With DFT (r2SCAN), we obtain for a neutral La monovacancy (VLa) in LaYBi in P4/nmm, tetragonal (24-atom supercell, elemental reference states) a defect formation enthalpy ΔH_f of 2.61 eV.
Calculations on a neutral Hf-on-Nb antisite in HfNb2B4 in Immm (35-atom cell) with DFT (r2SCAN) yield an average outward relaxation of the first-neighbor shell around the defect of 0.014 Å and a largest displacement of a host atom of 0.018 Å.
With DFT (PBEsol), we obtain for Ga substituting for In (site 2 of 4) in Ni6CuIn5 in P-6m2 (1 in 15) a density of states within about 0.4 eV of the Fermi energy of 0.562 states/eV per atom.
Calculations on the (001) face of LaBiO4 in C2/c, monoclinic (8.3 Å thick layer) with DFT (r2SCAN) yield a surface energy γ of 1.04 J/m².
Calculations on the (010) face of ZnAl3 in C2/m, monoclinic (7.0 Å thick layer) with DFT (r2SCAN) yield a density of states within about 0.2 eV of the Fermi energy of 0.398 states/eV per atom.
With DFT (PBEsol), we obtain for KRuS3 in R-3m, rhombohedral a volume of 22.2 Å³/atom.
Calculations on a Cd-for-Ga substitution (CdGa) (5-fold site) in La2Au4ZnGa3 in P-4m2, tetragonal (1 out of 12) with DFT (PBEsol) yield a density of states within about 0.4 eV of the Fermi energy of 0.563 states/eV per atom.
With DFT (r2SCAN), we obtain for the (110) face of AgCu9 in P4/mmm, tetragonal (7.3 Å thick layer) a surface energy γ of 1.55 J/m².